First-principles data

formula	space group	case	functional	remark	result
MgZnO$_{2}$	Pmc2$_{1}$	Rh dopant on a Zn site (RhZn), an ordered alloy	DD-RSH-CAM	-	E$_{ZPL}$ (electron capture, initial charge +1) 2.87 eV; Franck–Condon shift for electron capture at charge +1 2.33 eV; mean energy of the phonons coupled to electron capture by a center of charge +1 54 meV; lower-bound Huang-Rhys factor for capture of an electron by the defect with charge +1 43.5; configuration-coordinate crossing-point barrier for electron capture by the +1 charge state 0.03 eV
α-cristobalite SiO2(101) with 4.9 Cl per nm²	-	O atom (in O3; bonded to O, and to Si of the surface) of reacted O3 (turned into ClO3 (with Cl from the slab, on Si)), coverage 0.61 per nm²	HSE06 ΔSCF on r2SCAN+rVV10 geometries	its lab check passed, but had no case like this; other products may be lower; less sure, as electrons probably drifted into a level that the hole pulls down	O 1s binding energy (referenced to the vacuum level of the adsorbate-free surface, calibrated to one measured line) 538.49 eV; O 1s chemical shift referenced to the substrate's own O 1s line 0.08 eV
Ge dangling bond (backed by two Ge and one Si) with added SH near the interface of SiO2 on relaxed Si0.25Ge0.75(001)	-	0.5 Å into the Si0.25Ge0.75 from interface 2	HISS	one site in one model; the site was built around H, so may be tight; a lower structure may be missing; its depth differs with its charge; not checked against measurements	passivation reaction energy (negative if exothermic) exchanging atoms with orthorhombic S8 and H2 molecules (Fermi level at mid-gap of Si0.25Ge0.75) -0.94 eV; reaction energy for defect + H$_{2}$S → passivated defect + 1/2 H$_{2}$ (negative if exothermic), Fermi level at midgap of Si$_{0.25}$Ge$_{0.75}$ -0.44 eV
pristine (010) facet of Pnma NiSi (smallest lattice constant b)	-	C atom (bonded to H, O and 2 C) of intact adsorbed AlMe2(OiPr), coverage 0.44 per nm²	r2SCAN ΔSCF on r2SCAN+rVV10 geometries	not checked against measurements; the thin slab distorts; the surface is metastable, as it has a lower form; at best metastable, as a reacted form is lower	core-level C 1s binding-energy shift (relative to C bonded to H, O and 2 C in gaseous AlMe2(OiPr), after adding the adsorbate-free surface's work function) -0.47 eV; initial-state part of the C 1s shift (relative to C bonded to H, O and 2 C in gaseous AlMe2(OiPr), after adding the adsorbate-free surface's work function) 1.62 eV; final-state (screening) part of the C 1s shift (relative to C bonded to H, O and 2 C in gaseous AlMe2(OiPr), after adding the adsorbate-free surface's work function) -2.09 eV